Within PBEsol on r2SCAN+rVV10 geometries, a free-standing (101)-cut membrane of rutile-structured SnO2 (P42/mnm) comprising 6 cationic layers (each surface carrying 1 added NH3 per 27 Å²) (remark: not checked against measurements) is found to have a surface energy σ (mean of both faces, relative to the crystal and free NH3 at 0 K) of 0.5 J/m^2, an energy above the bulk rutile polymorph (P42/mnm) plus free NH3 at 0 K of 155.2 meV per cation and a binding energy per adsorbed NH3 relative to the pristine film (negative for favorable binding) of -1.710 eV.

IrF6(ads) → IrF5(ads) + F(ads) on the Ir(211) surface was studied in optB88-vdW//rev-vdW-DF2 (remark: this method puts whole depositions too far uphill), where its ΔrE for separately adsorbed species equals -1.53 eV.